DFT results

Compound	Symmetry	System	Method	Remark	Result
reaction cyclo[CH2CH2CH2CH2CH]* → cyclo[CH2CH2CH2CHCH]* + H* on Si-terminated CoSi2(111)	-	-	optB88-vdW//rev-vdW-DF2	the same calculation in rev-vdW-DF2 missed its lab check	activation barrier from the adsorbed reactant 1.15 eV
Ru(0001) surface with a 1/4 ML p(2×2) oxygen adlayer in hcp hollow sites	-	As atom (bonded to 3 H, and to Ru of the surface) of intact adsorbed AsH3, coverage 0.99 per nm²	r²SCAN on r²SCAN+rVV10 geometries	at best metastable, as a reacted form is lower	Bader charge of As (ground state) 0.79 e; Bader charge of As (with the core hole, counting its charge) 0.47 e; adsorbate's gain of Bader electrons with the core hole (which overstates the charge transfer) 0.70
W (tungsten)	Im-3m, No. 229	Al_W	optB86b-vdW on r²SCAN geometries	not checked against measurements	solution energy (against bulk Al) 0.02 eV
amorphous indium gallium oxide with an atomic In:Ga ratio of 1:5	-	Ga atom (bonded to 5 O; to 4 O without the defect; 3.24 Å from the defect) at an O vacancy (charge +2; the missing O was bonded to 3 Ga; nearest metals Ga at 2.0 Å, Ga at 2.2 Å, Ga at 2.3 Å, Ga at 3.2 Å and Ga at 3.9 Å)	LAK on r²SCAN geometries	such values missed their lab check; a learned potential made the glass; the sign means little, as η is near 1	quadrupole coupling C_Q of ⁷¹Ga -18.5 MHz
Lu-doped InGaZnO4 (R3m, 11.1% of In sites substituted, 1.4×10²¹ cm⁻³)	-	crystal with Ga and Zn in separate layers, periodic array of neutral dopants, at the undoped r2SCAN lattice, no spin-orbit coupling	TASK on r²SCAN geometries	not checked against measurements	number of free carriers per dopant in the host's bands 0.00
formerly bare TiN(100) after exchanging 5.6 N per nm² for O at 2 O per N	-	removal of one surface atom as TiO2(g), 0.71 nm² cell	r²SCAN+rVV10	not checked against measurements; a rebuilt layer, which a real surface needn't reach; an upper bound	removal energy (at the easiest site found, with any ligands taken from the surface) 8.04 eV
amorphous TiO2 with 4.1 OH/nm²	-	HfCl4 adsorbed on a full inhibitor layer of 3-hexyne (bound by hexyne + H* → C6H11*; 2.7 per nm²), 1.46 nm² cell	optB88-vdW//r²SCAN+rVV10	not checked against measurements; one patch of a glass that a learned potential made	molecular adsorption energy (negative if bound) -1.84 eV
gas-phase ion-pair formation e⁻ + SnH2(NMe3) → SnH2⁻ + NMe3⁺ + e⁻	-	-	ωB97M-V//ωB97X-D3(BJ)	not checked against measurements	thermochemical threshold energy at 0 K 7.61 eV
isolated neutral I–Au diatomic system	-	lowest electronic state found, spin-unrestricted	scalar-relativistic r²SCAN	-	expectation value of S² (0.4 Å apart) 2.01; expectation value of S² (0.45 Å apart) 2.00; expectation value of S² (0.5 Å apart) 2.01; expectation value of S² (0.6 Å apart) 6.01; expectation value of S² (0.7 Å apart) 1.01; expectation value of S² (0.8 Å apart) 2.01
reaction TiBr4(g) + 10/3 SiH3CH3(g) → TiSi2(s) + 4/3 SiBr3CH3(g) + 4 H2(g) + 2 CH4(g)	-	-	CCSD(T) with measured sublimation enthalpies and rev-vdW-DF2's formation energy of the solid	-	reaction enthalpy at 298 K -1.59 eV
wurtzite beryllium oxide	-	Sb_Be, charge +1, no free-carrier scattering, averaged over directions	r²SCAN + T-matrix and Boltzmann transport	this method missed its lab check on dopants that give free carriers; the defect's scattering is probably a little low	lattice thermal conductivity at 300 K (1e17 defects/cm³) 352 W/(m K); lattice thermal conductivity at 300 K (1e18 defects/cm³) 342 W/(m K); lattice thermal conductivity at 300 K (1e19 defects/cm³) 275 W/(m K); lattice thermal conductivity at 300 K (1e20 defects/cm³) 106 W/(m K); lattice thermal conductivity at 300 K (1e21 defects/cm³) 18.9 W/(m K)
an isolated pair of neutral P atoms	-	lowest electronic state found, relative to the separate atoms	scalar-relativistic Hartree-Fock	not checked against measurements	interaction energy (0.125 Å apart) 11352.1 eV; interaction energy (0.15 Å apart) 8317.0 eV; interaction energy (0.2 Å apart) 4831.4 eV; interaction energy (0.25 Å apart) 3039.1 eV; interaction energy (0.3 Å apart) 2049.4 eV; interaction energy (0.35 Å apart) 1472.9 eV
freestanding HfO2 membrane with (101) faces and 8 cation layers, derived from the monoclinic P21/c polymorph	-	bare	r²SCAN+rVV10	not checked against measurements	polar displacement of the cations relative to the anions in the film's middle (in-plane magnitude) 0.021 Å; polar displacement of the cations relative to the anions in the film's middle (out-of-plane magnitude) 0.000 Å
freestanding ZrO2 membrane with (001) faces and 7 cation layers, derived from the monoclinic P21/c polymorph	-	bare	HSE06 on r²SCAN+rVV10 geometries	this method missed its lab check; the k-mesh can miss a band edge	ionisation energy (from the bulk band edge, mean of both faces) 8.32 eV
O-doped wurtzite Ga0.75Sc0.25N with O on 6.25% of anion sites and charge-compensating vacancies on 2.08% of cation sites	-	stress-free, one quasi-random Ga35Sc12N45O3 cell, uniform polarization reversal through the layered hexagonal structure	r²SCAN+rVV10	this method missed its lab check; real films switch at far lower fields	intrinsic coercive field from the path's steepest slope (forward) 24.0 MV/cm; intrinsic coercive field from the path's steepest slope (backward) 23.4 MV/cm
a-InGaZnO4	-	O atom (neighbours Ga at 1.81 Å (which has 4 O), Zn at 1.86 Å (3 O), Zn at 2.03 Å (4 O); 3.14 Å from the defect) at an O vacancy (charge 0; the missing O was bonded to 1 In, 1 Ga and 1 Zn; nearest metals In at 1.6 Å, Ga at 1.7 Å, Zn at 2.2 Å, Zn at 3.0 Å and Ga at 3.6 Å), 1 eV broadening, energy scale calibrated to ZnO's measured peak	r²SCAN with a full core hole	not checked against measurements; a learned potential made the glass	peak cross-section of the O K-edge absorption (1st of 2 peaks) 1.04 Mb; peak cross-section of the O K-edge absorption (2nd of 2 peaks) 0.45 Mb